{"compound": "a-SiO2 slab with 4.1 surface OH per nm²", "system": "reaction Ru(tmm)(CO)3 → Ru(tmm)(CO)2* + CO (Ru(tmm)(CO)3 = tricarbonyl(trimethylenemethane)ruthenium), slab cell with a surface area of 1.45 nm²", "method": "ωB97M-V//r²SCAN+rVV10", "remark": "r2SCAN+rVV10 missed its lab check on barriers; one patch of a glass that a learned potential made; the adsorbed and transition states count from slightly different forms of the surface; the saddle may be that of another motion; the slab has a lower form", "activation energy from the adsorbed state [eV]": 1.73}
{"compound": "Si(100)-2×1 with the dangling bond of every dimer atom saturated by one F", "system": "etch step (*Si)CF3 → *SiF + CF2(g) (CF2 leaving; once the site has reacted with 2 F2; C in place of the reacting Si atom), 1.18 nm² slab model", "method": "rev-vdW-DF2//r²SCAN+rVV10", "remark": "r2SCAN+rVV10 missed its lab check on barriers; a lower path may exist; other bonds change too; the saddle covers only part of the step", "activation energy barrier [eV]": 1.23, "overall activation barrier including desorption (largest uphill energy difference from any state to a later one) [eV]": 1.32}